Computed values

- TaNb2VN4 in P3m1, No. 156, neutral Vac_Nb defect (site 2 of 2), 32-atom supercell, referenced to the pure elements: r2SCAN+D3(BJ)-ATM ΔE_f 4.07 eV
- LaSc3O6 in R3, No. 146, neutral V_Sc defect (site 1 of 3), 40-atom supercell, referenced to the pure elements: HSE ΔE_f 14.14 eV
- CrRu2Co in P4/mmm, No. 123, neutral V_Co defect, 32-atom supercell, referenced to the pure elements: r²SCAN (remark: doubtful) ΔE_f 2.41 eV
- La2Ir4CuGa3 in P-4m2, No. 115, neutral V_Ga defect (4-fold site), 30-atom supercell, referenced to the pure elements: HSE (remark: doubtful: it includes the strain energy of another functional's geometry) ΔE_f 3.00 eV
- VFe6Ir in P4/mmm, No. 123, neutral Ir_Fe defect (site 2 of 3), 32-atom supercell, referenced to the pure elements: PET-OMat-S (machine-learned potential) ΔE_f -0.13 eV
- FeNi7 in P4/mmm, No. 123, neutral Ni_Fe defect, 32-atom simulation cell, Ni-rich chemical potentials: r²SCAN ΔE_f 0.07 eV
- ZrBi in P213, neutral Bi-on-Zr antisite, 32-atom cell, Zr-rich: r²SCAN ΔE_f 3.48 eV
- Y2SiSe in P4/mmm, No. 123, neutral V_Si defect, 32-atom supercell, referenced to the pure elements: SevenNet-l3i5 (machine-learned potential) ΔE_f 1.07 eV
- Ca3SbBr3 in Pm-3m, No. 221, neutral V_Sb defect, 28-atom supercell, referenced to the pure elements: HSE (remark: doubtful: it includes the strain energy of another functional's geometry) ΔE_f 4.32 eV
- La2Au3AgAl4 in P-4m2, No. 115, neutral V_Au defect (5-fold site), 30-atom supercell, referenced to the pure elements: r²SCAN ΔE_f 2.96 eV
- TaWSi in Pnma, No. 62, neutral Ta_Si defect, 24-atom supercell, referenced to the pure elements: r2SCAN+SOC (remark: doubtful: it includes the strain energy of another functional's geometry) ΔE_f 3.49 eV
- Ca2PtPdSn4 in Amm2, No. 38, neutral V_Pt defect, 32-atom supercell, referenced to the pure elements: DFT-LDA (remark: doubtful: it includes the strain energy of another functional's geometry) ΔE_f 2.05 eV
- Mg6CuGa2 in P-62m, No. 189, neutral V_Ga defect, 27-atom supercell, referenced to the pure elements: HSE (remark: doubtful: it includes the strain energy of another functional's geometry) ΔE_f 0.83 eV
- In3Ga5P2As6 in C2, neutral Ga vacancy (site 1 of 4), 32-atom cell, from the pure elements: GGA-PBEsol ΔE_f 3.39 eV
- TiNb2Ga4 in I4/mmm, No. 139, neutral V_Ti defect, 28-atom supercell, referenced to the pure elements: GGA-PBEsol ΔE_f 2.41 eV
- YZn2Ga2 in P4/nmm, No. 129, neutral V_Ga defect (4-fold site), 30-atom supercell, referenced to the pure elements: PET-MAD-S 1.6 (machine-learned potential) ΔE_f 0.88 eV